1. sinoite (Si₂N₂O): RPBE (remark: doubtful: it includes the strain energy of another functional's geometry) formation enthalpy -1.4 eV atom⁻¹ [expt.: formation enthalpy = -887.5 kJ/mol (sinoite, 298.15 K)]
2. rock-salt CsF (Fm-3m): rSCAN electron effective mass m* 0.41 mₑ
3. LuYCl₆, S substitutional on Cl in a sheet, substituted fraction x = 1/24: RPBE VBM depth below vacuum 7.2 eV
4. cubic AgAuCd₂ (No. 225), Zn substitutional on Au, x_Zn = 25%: LDA a-axis lattice constant 6.530 Å, average distance from the impurity site to the 8 nearest atoms 2.814 Å, change in average atomic volume -0.421 %
5. orthorhombic SrKCO₃F (No. 38), Bi substitutional on Sr, +2% (112̄0) epitaxial strain, dopant fraction 1/4: PBE cell spin magnetic moment 1 μB, maximum local spin moment 0.227 μB
6. monoclinic Sn₅Ge₃Si₂ (No. 8), In substitutional on Sn (next to 4 Sn), substituted fraction x = 1/15: LDA substitution energy 0.3 eV
7. OsSbSe (P21/c), (010) surface, 9.5 Å film: PBEsol mean distance to the closest neighbouring atom 2.469 Å, vertical distance between the film's topmost and bottommost nuclei 8.155 Å, minimum distance between any two atoms 2.339 Å
8. monoclinic Pt₃IrSi₄ (No. 6), Mn substitutional on Ir, substituted fraction x = 1/4: r2SCAN (remark: doubtful: it includes the strain energy of another functional's geometry) substitution energy 0.9 eV
9. rhombohedral Sb₂S₃ (No. 166), isolated sheet, 2 ML: HSE06 CBM depth below vacuum 5.0 eV
10. tetragonal HfTi₃CN₃ (No. 123), neutral C vacancy defect, 32-atom supercell, elemental reference states: PBE ΔEf 0.9 eV
11. orthorhombic Ga₂AlN₃(100) surface (No. 44), 7.9 Å thick layer: PBEsol VBM depth below vacuum 5.7 eV
12. tetragonal VLaO₄(110) surface (No. 141), 7.9 Å thick layer: PET-OMat-S (machine-learned potential) surface energy σ 0.6 J/m2